{"formula": "AgSnGaF6", "sg": "P312", "case": "at 15 GPa", "xc": "GGA-PBEsol", "frequency of the lowest Γ-point optical mode (negative values denote imaginary frequencies) [cm-1]": -128.3, "orientationally averaged electronic relative permittivity ε_r,∞": 3.658, "orientationally averaged refractive index in the long-wavelength limit": 1.913}
{"formula": "TiNi4", "sg": "I4/m, no. 87", "xc": "MACE-MPA-0 (machine-learned potential)", "frequency of the lowest Γ-point optical mode (negative values denote imaginary frequencies) [cm-1]": 149.6}
{"formula": "beta-BeO", "xc": "r2SCAN+D3(BJ)-ATM", "frequency of the lowest Γ-point optical mode (negative values denote imaginary frequencies) [cm-1]": 187.0, "orientationally averaged electronic relative permittivity ε_r,∞": 2.877, "orientationally averaged refractive index in the long-wavelength limit": 1.696, "birefringence n_∥ − n_⊥ relative to the optic axis": -0.014, "measured": "BeO (P63mc): size of the birefringence 0.014 (single crystal); BeO (alpha, P63mc): electronic permittivity 3 (300 K, approximate); BeO (bromellite (wurtzite type), P63mc): refractive index 1.719 (at 589 nm)"}
{"formula": "Ga2Al2AsSb3", "sg": "R3m", "xc": "GGA-PBEsol", "frequency of the lowest Γ-point optical mode (negative values denote imaginary frequencies) [cm-1]": 37.93}